Computed values

| Crystal | Symmetry | System | Method | Remark | Result | expt. |
|---|---|---|---|---|---|---|
| orthorhombic ZnSiN2 | Pna21, orthorhombic | (001) biaxial strain, ε = +1% | PBEsol+D3 | - | mh* (harmonic average over directions) 1.116 mₑ; E_strained − E_unstrained 2.927 meV atom⁻¹; ⟨σ∥⟩ (tension positive) 4.448 GPa | - |
| GeSiP2 | P3m1 | - | PET-OMat-S+D3(BJ) (machine-learned potential) | without LO-TO splitting | top zone-centre optical mode 507 cm-1 | - |
| SrPbTi2O6 | Amm2 | -1% biaxial strain in the (001) plane | PBEsol | - | calculated electronic band gap 1.80 eV | Pb0.5Sr0.5TiO3 (alloy): optical gap 3.55 eV (film) |
| HfZrN2 | C2/m, monoclinic | - | PET-OMat-S (machine-learned potential) | - | incompressibility 236 GPa | - |
| Li16Ta2As8O | R-3, rhombohedral | - | MACE-MPA-0 (machine-learned potential) | - | incompressibility 39 GPa | - |
| NiAgCu4Al2 | R3m | -1.6% uniaxial strain along [11-20] | EAM (force field) | - | volume 14.1 Å3/atom | - |
| Ga4Al2Sb2PN3 | Pm, monoclinic | +1.6% [001] uniaxial strain | LDA | - | density of electronic states g(E) within roughly 0.4 eV on either side of the Fermi level 0.222 states/eV per atom | - |
| Fe4CoNi3 | I4/mmm | +1.5% uniaxial strain along [001] | PBEsol | - | net magnetic moment μ 1.63 Bohr magnetons per atom | - |
| HfWSe5 | I4mm | - | PBE | - | a-axis length 6.844 Å; c-axis length 12.16 Å; calculated density 4.416 g/cm^3; average nearest-neighbor distance ⟨dNN⟩ 2.421 Å; minimum distance from W to its nearest neighbors 2.351 Å; longest W–neighbour distance in the first coordination sphere 2.438 Å | - |
| AlB4N3As2 | Cm, monoclinic | - | rev-vdW-DF2 | - | volume 13.2 Å3/atom | - |
| Sc4In3N7 | C2/m, monoclinic | +2% [010] uniaxial strain | r2SCAN | doubtful | mh* (harmonic average over directions) 0.544 mₑ | - |
| BaAlSiH | P3m1 | -0.5% biaxial strain in the (0001) plane | PET-MAD-S 1.6 (machine-learned potential) | - | volume 21.0 Å3/atom | - |
| Sc2O3 | R3m, rhombohedral | -2.4% [11-20] uniaxial strain | CHGNet 0.3.0 (machine-learned potential) | - | E_strained − E_unstrained 2.723 meV atom⁻¹; stress along the uniaxial loading direction (positive for tension) -2.796 GPa | - |
| HfMo2Cr | P2/m | - | PBEsol | - | polycrystalline transverse sound velocity 2.579 km s⁻¹; Debye temperature from elastic constants 345.9 K | - |
| FeAlO2Cl2 | - | sheet | PBEsol | not the ground state; doubtful | work function Φ 6.30 eV | - |
| Ta2Nb2CN3 | C2/m, monoclinic | - | PBE | - | volume 10.8 Å3/atom | - |